Simulation summary

Ag<sub>2</sub>ZnIn<sub>2</sub>S<sub>5</sub> [Cm] | PET-MAD-S 1.6 (machine-learned potential) | Voigt–Reuss–Hill shear modulus: 15.62 GPa | E<sub>Hill</sub>: 42.98 GPa | Poisson's ratio ν<sub>H</sub> in the Hill approximation: 0.376 | polycrystalline longitudinal elastic wave velocity v<sub>l</sub>: 4.066 km s⁻¹ | shear sound speed (polycrystalline): 1.814 km s⁻¹ | Debye temperature Θ<sub>D</sub> from the average sound velocity: 212.8 K
Hf5In3 [Cmmm] | PET-OMAD-S (machine-learned potential) | Voigt–Reuss–Hill shear modulus: 43.92 GPa | E<sub>Hill</sub>: 114.3 GPa | Poisson's ratio ν<sub>H</sub> in the Hill approximation: 0.301 | polycrystalline longitudinal elastic wave velocity v<sub>l</sub>: 3.561 km s⁻¹ | shear sound speed (polycrystalline): 1.899 km s⁻¹ | Debye temperature Θ<sub>D</sub> from the average sound velocity: 228.6 K
FePd (iron palladium) [R-3m] | SevenNet-l3i5 (machine-learned potential) | Voigt–Reuss–Hill shear modulus: 36.99 GPa | E<sub>Hill</sub>: 104.1 GPa | single-crystal elastic constant C11: 276.6 GPa | single-crystal elastic constant C12: 172.1 GPa | single-crystal elastic constant C13: 154.3 GPa | single-crystal elastic constant C33: 198.1 GPa
Sr<sub>4</sub>Sn<sub>3</sub>O<sub>10</sub> [I4/mmm] | rigid-ion Morse (force field) | Voigt–Reuss–Hill shear modulus: 73.29 GPa | E<sub>Hill</sub>: 185.6 GPa | single-crystal elastic constant C11: 255.0 GPa | single-crystal elastic constant C12: 73.07 GPa | single-crystal elastic constant C13: 75.58 GPa | single-crystal elastic constant C33: 234.9 GPa
SrCu<sub>3</sub>Si<sub>4</sub>O<sub>12</sub> [Im-3] | PBEsol | Voigt–Reuss–Hill shear modulus: 167.6 GPa | E<sub>Hill</sub>: 412.6 GPa | single-crystal elastic constant C11: 460.9 GPa | single-crystal elastic constant C12: 153.3 GPa | single-crystal elastic constant C44: 177.4 GPa | highest spin magnetic moment among all atomic sites: 0.606 μ_B
RbAsI<sub>4</sub>O<sub>12</sub> [C2] | MACE-MPA-0 (machine-learned potential) | Voigt–Reuss–Hill shear modulus: 8.06 GPa | E<sub>Hill</sub>: 19.39 GPa | Poisson's ratio ν<sub>H</sub> in the Hill approximation: 0.203 | polycrystalline longitudinal elastic wave velocity v<sub>l</sub>: 2.314 km s⁻¹ | shear sound speed (polycrystalline): 1.413 km s⁻¹ | Debye temperature Θ<sub>D</sub> from the average sound velocity: 172.1 K
ordered Cd<sub>0.5</sub>Hg<sub>0.5</sub>S<sub>0.25</sub>Te<sub>0.75</sub> [R3m] | Stillinger-Weber (force field) | Voigt–Reuss–Hill shear modulus: 19.12 GPa | E<sub>Hill</sub>: 50.54 GPa | single-crystal elastic constant C11: 76.06 GPa | single-crystal elastic constant C12: 35.70 GPa | single-crystal elastic constant C13: 31.31 GPa | single-crystal elastic constant C33: 77.03 GPa
ordered Mg<sub>0.25</sub>Zn<sub>0.75</sub>Se<sub>0.75</sub>Te<sub>0.25</sub> [Imm2] | PET-OMAD-S (machine-learned potential) | Voigt–Reuss–Hill shear modulus: 21.99 GPa | E<sub>Hill</sub>: 58.00 GPa | Poisson's ratio ν<sub>H</sub> in the Hill approximation: 0.319 | polycrystalline longitudinal elastic wave velocity v<sub>l</sub>: 4.103 km s⁻¹ | shear sound speed (polycrystalline): 2.117 km s⁻¹ | Debye temperature Θ<sub>D</sub> from the average sound velocity: 242.2 K
BaMgAgGa [R3m] | PET-OMAD-S (machine-learned potential) | Voigt–Reuss–Hill shear modulus: 14.12 GPa | E<sub>Hill</sub>: 37.11 GPa | single-crystal elastic constant C11: 73.74 GPa | single-crystal elastic constant C12: 28.40 GPa | single-crystal elastic constant C13: 16.36 GPa | single-crystal elastic constant C33: 44.23 GPa
CaSnCl<sub>6</sub> [P312] | r2SCAN | Voigt–Reuss–Hill shear modulus: 13.17 GPa | E<sub>Hill</sub>: 34.01 GPa | single-crystal elastic constant C11: 41.53 GPa | single-crystal elastic constant C12: 16.86 GPa | single-crystal elastic constant C13: 19.76 GPa
La<sub>4</sub>PdIrSn<sub>8</sub> [Cm] | PET-OMat-S (machine-learned potential) | Voigt–Reuss–Hill shear modulus: 28.85 GPa | E<sub>Hill</sub>: 74.81 GPa | Poisson's ratio ν<sub>H</sub> in the Hill approximation: 0.297 | polycrystalline longitudinal elastic wave velocity v<sub>l</sub>: 3.569 km s⁻¹ | shear sound speed (polycrystalline): 1.919 km s⁻¹ | Debye temperature Θ<sub>D</sub> from the average sound velocity: 211.8 K
Fe4TiSi3 [P4/mmm] | MACE-MPA-0 (machine-learned potential) | Voigt–Reuss–Hill shear modulus: 134.8 GPa | E<sub>Hill</sub>: 347.3 GPa | single-crystal elastic constant C11: 450.9 GPa | single-crystal elastic constant C12: 179.6 GPa | single-crystal elastic constant C13: 189.1 GPa | single-crystal elastic constant C33: 438.9 GPa
LaY<sub>2</sub>O<sub>4</sub> [Cmcm], at the lattice parameters of LaSc<sub>2</sub>O<sub>4</sub> | SevenNet-0 (machine-learned potential) | Voigt–Reuss–Hill shear modulus: 17.54 GPa | E<sub>Hill</sub>: 51.24 GPa | Poisson's ratio ν<sub>H</sub> in the Hill approximation: 0.460 | polycrystalline longitudinal elastic wave velocity v<sub>l</sub>: 5.845 km s⁻¹ | shear sound speed (polycrystalline): 1.584 km s⁻¹ | Debye temperature Θ<sub>D</sub> from the average sound velocity: 229.3 K
Mg2Pt2Si3 [C2/m] | PET-OMat-S (machine-learned potential) | Voigt–Reuss–Hill shear modulus: 38.89 GPa | E<sub>Hill</sub>: 105.1 GPa | Poisson's ratio ν<sub>H</sub> in the Hill approximation: 0.351 | polycrystalline longitudinal elastic wave velocity v<sub>l</sub>: 4.706 km s⁻¹ | shear sound speed (polycrystalline): 2.254 km s⁻¹ | Debye temperature Θ<sub>D</sub> from the average sound velocity: 298.2 K
C<sub>3</sub>H<sub>5</sub>AuClN [P2<sub>1</sub>/m] | rVV10 | Voigt–Reuss–Hill shear modulus: 4.43 GPa | E<sub>Hill</sub>: 11.95 GPa | Poisson's ratio ν<sub>H</sub> in the Hill approximation: 0.348
LuZnGe [P6<sub>3</sub>/mmc] | SevenNet-l3i5 (machine-learned potential) | Voigt–Reuss–Hill shear modulus: 27.44 GPa | E<sub>Hill</sub>: 73.03 GPa | single-crystal elastic constant C11: 142.4 GPa | single-crystal elastic constant C12: 73.98 GPa | single-crystal elastic constant C13: 57.27 GPa | single-crystal elastic constant C33: 63.82 GPa
Cu5Si [Amm2] | PET-MAD-S 1.6 (machine-learned potential) | Voigt–Reuss–Hill shear modulus: 54.54 GPa | E<sub>Hill</sub>: 145.2 GPa | Poisson's ratio ν<sub>H</sub> in the Hill approximation: 0.331 | polycrystalline longitudinal elastic wave velocity v<sub>l</sub>: 5.117 km s⁻¹ | shear sound speed (polycrystalline): 2.571 km s⁻¹ | Debye temperature Θ<sub>D</sub> from the average sound velocity: 379.2 K
ScInS2 [P63/mmc] | PET-OMAD-S (machine-learned potential) | Voigt–Reuss–Hill shear modulus: 30.70 GPa | E<sub>Hill</sub>: 77.15 GPa | single-crystal elastic constant C11: 90.55 GPa | single-crystal elastic constant C12: 28.53 GPa | single-crystal elastic constant C13: 32.16 GPa | single-crystal elastic constant C33: 111.3 GPa
Ru<sub>3</sub>Ir<sub>2</sub>Ni<sub>2</sub> [R-3m] | MACE-MPA-0 (machine-learned potential) | Voigt–Reuss–Hill shear modulus: 151.0 GPa | E<sub>Hill</sub>: 384.2 GPa | single-crystal elastic constant C11: 563.9 GPa | single-crystal elastic constant C12: 212.2 GPa | single-crystal elastic constant C13: 143.5 GPa | single-crystal elastic constant C33: 440.7 GPa
TiWAlC [P-3m1] | PET-OMat-S (machine-learned potential) | Voigt–Reuss–Hill shear modulus: 108.9 GPa | E<sub>Hill</sub>: 266.0 GPa | single-crystal elastic constant C11: 286.6 GPa | single-crystal elastic constant C12: 70.36 GPa | single-crystal elastic constant C13: 102.7 GPa | single-crystal elastic constant C33: 311.5 GPa
B<sub>4</sub>NP<sub>2</sub>As [Pmm2] | GFN1-xTB (tight binding) | Voigt–Reuss–Hill shear modulus: 132.8 GPa | E<sub>Hill</sub>: 321.2 GPa | Poisson's ratio ν<sub>H</sub> in the Hill approximation: 0.209 | empirical Vickers hardness estimate: 20.06 GPa | polycrystalline longitudinal elastic wave velocity v<sub>l</sub>: 9.795 km s⁻¹ | shear sound speed (polycrystalline): 5.941 km s⁻¹
Y<sub>5</sub>ZrZn<sub>6</sub> [Immm] | PET-MAD-S 1.6 (machine-learned potential) | Voigt–Reuss–Hill shear modulus: 29.66 GPa | E<sub>Hill</sub>: 77.45 GPa | Poisson's ratio ν<sub>H</sub> in the Hill approximation: 0.306 | polycrystalline longitudinal elastic wave velocity v<sub>l</sub>: 4.252 km s⁻¹ | shear sound speed (polycrystalline): 2.249 km s⁻¹ | Debye temperature Θ<sub>D</sub> from the average sound velocity: 267.5 K
Ni9GeSb2 [P4/mmm] | PET-OMat-S (machine-learned potential) | Voigt–Reuss–Hill shear modulus: 71.51 GPa | E<sub>Hill</sub>: 188.8 GPa | single-crystal elastic constant C11: 252.5 GPa | single-crystal elastic constant C12: 134.5 GPa | single-crystal elastic constant C13: 137.1 GPa | single-crystal elastic constant C33: 250.0 GPa
Hf<sub>2</sub>CrPt [P4/mmm] | SevenNet-0 (machine-learned potential) (remark: doubtful: it relaxed to a cell whose proportions differ from the given one's by over 8%) | Voigt–Reuss–Hill shear modulus: 40.01 GPa | E<sub>Hill</sub>: 111.4 GPa | single-crystal elastic constant C11: 223.3 GPa | single-crystal elastic constant C12: 154.8 GPa | single-crystal elastic constant C13: 147.7 GPa | single-crystal elastic constant C33: 209.1 GPa
GaAlPSb [Pmc21] | r2SCAN | Voigt–Reuss–Hill shear modulus: 41.03 GPa | E<sub>Hill</sub>: 102.5 GPa | Poisson's ratio ν<sub>H</sub> in the Hill approximation: 0.249 | empirical Vickers hardness estimate: 6.196 GPa | polycrystalline longitudinal elastic wave velocity v<sub>l</sub>: 5.391 km s⁻¹
Y<sub>5</sub>CoLi<sub>4</sub> [P4/mmm] | PET-OMat-S (machine-learned potential) | Voigt–Reuss–Hill shear modulus: 17.71 GPa | E<sub>Hill</sub>: 45.71 GPa | single-crystal elastic constant C11: 61.14 GPa | single-crystal elastic constant C12: 28.72 GPa | single-crystal elastic constant C13: 28.07 GPa | single-crystal elastic constant C33: 41.96 GPa
VOI [P2/c] | rVV10 | Voigt–Reuss–Hill shear modulus: 26.91 GPa | E<sub>Hill</sub>: 67.40 GPa | Γ-point frequency of the computational cell's topmost phonon branch: 532.8 cm⁻¹ | highest spin magnetic moment among all atomic sites: 1.395 μ_B | Poisson's ratio ν<sub>H</sub> in the Hill approximation: 0.253
Cd<sub>2</sub>AlBiO<sub>6</sub> [R3] | SevenNet-0 (machine-learned potential) | Voigt–Reuss–Hill shear modulus: 55.90 GPa | E<sub>Hill</sub>: 145.9 GPa | single-crystal elastic constant C11: 250.8 GPa | single-crystal elastic constant C12: 124.6 GPa | single-crystal elastic constant C13: 79.77 GPa | single-crystal elastic constant C33: 134.7 GPa
Co<sub>2</sub>PdNi<sub>2</sub> [C2/m] | EAM (force field) | Voigt–Reuss–Hill shear modulus: 55.61 GPa | E<sub>Hill</sub>: 149.8 GPa | Poisson's ratio ν<sub>H</sub> in the Hill approximation: 0.347 | polycrystalline longitudinal elastic wave velocity v<sub>l</sub>: 4.994 km s⁻¹ | shear sound speed (polycrystalline): 2.418 km s⁻¹ | Debye temperature Θ<sub>D</sub> from the average sound velocity: 354.1 K
In<sub>5</sub>BAlP<sub>7</sub> [R3m] | PET-MAD-S 1.6 (machine-learned potential) | Voigt–Reuss–Hill shear modulus: 30.97 GPa | E<sub>Hill</sub>: 81.38 GPa | single-crystal elastic constant C11: 109.7 GPa | single-crystal elastic constant C12: 58.40 GPa | single-crystal elastic constant C13: 41.69 GPa | single-crystal elastic constant C33: 156.9 GPa
CdMg4S3Te2 [Imm2] | PET-OMAD-S (machine-learned potential) | Voigt–Reuss–Hill shear modulus: 14.77 GPa | E<sub>Hill</sub>: 40.04 GPa | Poisson's ratio ν<sub>H</sub> in the Hill approximation: 0.356 | polycrystalline longitudinal elastic wave velocity v<sub>l</sub>: 4.349 km s⁻¹ | shear sound speed (polycrystalline): 2.058 km s⁻¹ | Debye temperature Θ<sub>D</sub> from the average sound velocity: 230.6 K
LaCuSb2O7Cl [P4/mmm] | SevenNet-l3i5 (machine-learned potential) | Voigt–Reuss–Hill shear modulus: 39.35 GPa | E<sub>Hill</sub>: 107.2 GPa | single-crystal elastic constant C11: 215.5 GPa | single-crystal elastic constant C12: 34.76 GPa | single-crystal elastic constant C13: 110.3 GPa | single-crystal elastic constant C33: 269.3 GPa